Calculated properties

Task: estimate the r2SCAN meta-GGA result for an In atom (neighbours O at 2.13, 2.13, 2.14 and 2.16 Å; H at 1.78 Å; nearest metal Zn at 2.99 Å; 1.78 Å from the defect) at an O vacancy holding two H (charge 0; as two H on metals; the missing O was bonded to 1 In, 1 Ga and 1 Zn; nearest metals Ga at 1.9 Å, Zn at 2.3 Å, In at 2.5 Å, Ga at 2.8 Å and Ga at 3.1 Å) in amorphous InGaZnO₄ (remark: not checked against measurements; a learned potential made the glass; includes a lasting rearrangement of the glass; with the core hole its sign may differ).
Answer: initial-state In 1s binding-energy shift (relative to its element's mean in the defect-free film) 0.37 eV and initial-state In 1s binding-energy shift (relative to the same atom without the defect) -0.36 eV